Calculations on neutral Mn_Ag (4-fold site) in silver manganese chloride Ag2MnCl5 (space group #1) (supercell size: 32 atoms) with PBEsol yield a net spin moment of the cell of 22 μB and a largest spin moment on one atom of 4.353 μB.
Calculations on the potassium zinc scandium chloride KZnScCl6 (space group #5) with HSE03 yield a theoretical band gap of 5.03 eV.
With HSE12s, we obtain for Si_N (6-fold site) in yttrium zinc nitride YZn3N3 (space group #194) (16.7% Si substitution) a theoretical gap between filled and empty levels of 0.000 eV.
Calculations on the (001) face of potassium iridium oxide K2IrO4 (space group #12) (5.8 Å thick film) with r2SCAN yield a surface energy of 0.43 J/m2.
Calculations on a (001) film of TiNiAl2 (about 12 Å thick (on the ordered crystal's own axes)) with r2SCAN yield a density of states within about 0.2 eV of the Fermi level of 0.706 states/eV per atom.
Calculations on the (010) face of Ca-Y-Bi compound CaY3Bi4 (space group #13) (8.8 Å thick film) with PBEsol yield a density of states within about 0.2 eV of the Fermi level of 0.422 states/eV per atom.
With r2SCAN+D3(BJ), we obtain for a neutral Zn vacancy (site 5 of 6) in MgZn6O7 (space group R3m) (42-atom cell) a net spin moment of the cell of 2 μB and a largest spin moment on one atom of 0.370 μB.
With PBEsol, we obtain for a neutral La-on-Pt antisite (site 4 of 4) in CaLa3Pt8 (space group R3m) (48-atom cell, from the pure elements) (remark: doubtful) a formation energy of 2.65 eV.
With HSE06, we obtain for the calcium lanthanum selenide CaLa4Se5 (space group #87) a density of states within about 0.4 eV of the Fermi level of 0.391 states/eV per atom.
With PBEsol, we obtain for neutral Mg_Ti in inverse spinel Mg2TiO4 (space group #74) (supercell size: 28 atoms) a net spin moment of the cell of 1.999 μB and a largest spin moment on one atom of 0.272 μB.
With r2SCAN, we obtain for the (100) face of scandium hafnium titanium antimonide ScHfTi2Sb2 (space group #107) (7.9 Å thick film) a density of states within about 0.2 eV of the Fermi level of 1.228 states/eV per atom.
Calculations on the (100) face of yttrium zinc rhodium germanide YZnRhGe2 (space group #119) (6.0 Å thick film) with HSE12s yield a theoretical band gap of 0.00 eV.
Calculations on Hf substituting for Ta (site 3 of 3) in Ta3WO6 (space group R3) (1 in 12) with HSE12 (remark: doubtful: the cells may differ in a second way, such as a distortion that only some of them made, so their differences needn't come from the stated change) yield a density of states within about 0.4 eV of the Fermi level of 0.140 states/eV per atom.
Calculations on Ga2AsSb (space group #12) with vdW-DF2 yield a density of states within about 0.4 eV of the Fermi level of 0.463 states/eV per atom.
Calculations on O_N (next to 5 Hf and 1 Ti) in hafnium titanium nitride Hf2TiN3 (space group #11) (1 in every 12 substituted) with MACE-MPA-0 (machine-learned potential) yield a substitution energy of -1.37 eV.
With r2SCAN+D3(BJ), we obtain for Bi_Ta (next to 4 S and 2 Se) in Ta3MoS6Se2 (space group #44) (1 in every 6 substituted) a substitution energy of 5.29 eV.
With r2SCAN, we obtain for the (010) surface of R-Nb2O5 (space group C2/m) (9.6 Å film) an ionization potential of 6.58 eV. Experimentally, Nb2O5 (phase not stated) has an ionisation energy of 7.79 eV.
With OFR2, we obtain for neutral B_Ga in yttrium ruthenium gallium boride YRu2Ga2B (space group #123) (relative to the pure elements, supercell of 24 atoms) (remark: doubtful: it includes the strain energy of another functional's geometry) a formation energy of 1.15 eV.
With r2SCAN, we obtain for the (110) face of Hf-Cr-Rh compound Hf2CrRh (space group #123) (4.5 Å thick film) a magnetic moment of 0.81 μB/atom.
With HISS, we obtain for the (110) face of tungsten manganese silicide WMn2Si (space group #225) (10.1 Å thick film) (remark: doubtful: it includes the strain energy of another functional's geometry) a surface energy of 2.01 J/m2.
Calculations on S_O in YAuOSe (space group #67) (1 in every 8 substituted) with optB88-vdW (remark: doubtful: it includes the strain energy of another functional's geometry) yield a substitution energy of 4.47 eV.
With r2SCAN, we obtain for the yttrium nickel zinc arsenide Y2Ni4ZnAs3 (space group #21) a lattice constant a of 5.638 Å, a lattice constant b of 5.639 Å and a lattice constant c of 9.778 Å.
With r2SCAN, we obtain for Ag4Ga4TeSSe6 (space group #1) a mean distance from Te to its 4 nearest neighbours of 2.749 Å.
Calculations on neutral Rh_i in La-Rh-Co-Ga compound LaRh2CoGa4 (space group #166) (supercell size: 32 atoms) with r2SCAN yield a density of states within about 0.4 eV of the Fermi level of 0.485 states/eV per atom.